Calculated properties

According to r²SCAN+rVV10, Ba8As5 [C2/m] has a minimum Ba–As interatomic distance of 3.13 Å.

At the r²SCAN level, Ga8Ge [#69] shows a minimum Ga–Ge interatomic distance of 2.64 Å and a nearest-neighbour Ga–Ga distance of 2.67 Å.

At the r²SCAN level, Li3Ca2RuO6 [C2/m] shows a minimum Li–O interatomic distance of 1.98 Å, a minimum Ru–O interatomic distance of 1.98 Å and a minimum Ca–O interatomic distance of 2.31 Å.

According to r²SCAN+U, Ba3FeO6Rh [#167] has a minimum Rh–O interatomic distance of 2.07 Å, a minimum Fe–O interatomic distance of 2.10 Å and a minimum Ba–O interatomic distance of 2.63 Å.

At the r²SCAN level, Au2Si2Y [#129] shows a minimum Au–Si interatomic distance of 2.41 Å and a minimum Y–Si interatomic distance of 3.16 Å.

According to r²SCAN, Ag11Ca3 [#71] has a nearest-neighbour Ag–Ag distance of 2.73 Å and a minimum Ca–Ag interatomic distance of 3.17 Å.

At the r²SCAN level, Hf6InN [#148] shows a minimum Hf–N interatomic distance of 2.23 Å and a minimum Hf–In interatomic distance of 3.10 Å.

At the r²SCAN+rVV10 level, AlGaK2Se4 [#82] shows a minimum Al–Se interatomic distance of 2.39 Å, a minimum Ga–Se interatomic distance of 2.41 Å and a minimum K–Se interatomic distance of 3.22 Å.

At the r²SCAN+rVV10 level, Cl5PtRa [#15] shows a minimum Pt–Cl interatomic distance of 2.31 Å and a minimum Ra–Cl interatomic distance of 3.25 Å.

At the r²SCAN+U level, Cl6MnNpTl [#163] shows a minimum Mn–Cl interatomic distance of 2.56 Å, a minimum Np–Cl interatomic distance of 2.76 Å and a minimum Tl–Cl interatomic distance of 3.21 Å.

At the r²SCAN+rVV10 level, H5Rb7Se [#63] shows a minimum Rb–H interatomic distance of 2.81 Å and a minimum Rb–Se interatomic distance of 3.28 Å.

At the r²SCAN+rVV10 level, RaPoI [Immm] shows a nearest-neighbour Po–Po distance of 2.99 Å and a minimum Ra–I interatomic distance of 3.58 Å.

At the r²SCAN+rVV10 level, SrPuCl4 [C2/c] shows a minimum Pu–Cl interatomic distance of 2.91 Å and a minimum Sr–Cl interatomic distance of 2.98 Å.

According to r²SCAN, Ag2BaPd3 [#191] has a minimum Pd–Ag interatomic distance of 2.75 Å and a minimum Ba–Ag interatomic distance of 3.27 Å.

According to r²SCAN, Ca3MgPd8 [#160] has a nearest-neighbour Pd–Pd distance of 2.66 Å, a minimum Ca–Pd interatomic distance of 3.07 Å and a minimum Mg–Pd interatomic distance of 3.07 Å.

According to r²SCAN+rVV10, La4Sb2N2S [C2/m] has a minimum La–N interatomic distance of 2.27 Å, a minimum La–S interatomic distance of 2.92 Å and a nearest-neighbour Sb–Sb distance of 2.92 Å.

At the r²SCAN+rVV10 level, Fr2NpCl6 [Fm-3m] shows a minimum Np–Cl interatomic distance of 2.61 Å and a minimum Fr–Cl interatomic distance of 3.75 Å.

At the r²SCAN+U level, CuF4Pd [#14] shows a minimum Cu–F interatomic distance of 1.88 Å and a minimum Pd–F interatomic distance of 1.97 Å.

At the r²SCAN level, C2CsEuO6 [#15] shows a minimum C–O interatomic distance of 1.27 Å, a minimum Eu–O interatomic distance of 2.37 Å and a minimum Cs–O interatomic distance of 3.02 Å.

According to r²SCAN, Hf3Ni4Si4 [Immm] has a minimum Ni–Si interatomic distance of 2.32 Å and a minimum Hf–Si interatomic distance of 2.69 Å.

According to r²SCAN, Pd6Pt3Zn [#11] has a minimum Pd–Zn interatomic distance of 2.64 Å, a nearest-neighbour Pd–Pd distance of 2.71 Å and a minimum Pd–Pt interatomic distance of 2.74 Å.

At the r²SCAN+rVV10 level, As4O3Sr10 [#139] shows a minimum Sr–O interatomic distance of 2.47 Å and a minimum Sr–As interatomic distance of 3.08 Å.

At the r²SCAN level, Na2O6TiU [#146] shows a minimum Ti–O interatomic distance of 1.92 Å, a minimum U–O interatomic distance of 2.06 Å and a minimum Na–O interatomic distance of 2.31 Å.

According to r²SCAN, Pd2PtSb4 [#12] has a minimum Pd–Sb interatomic distance of 2.64 Å and a minimum Pt–Sb interatomic distance of 2.71 Å.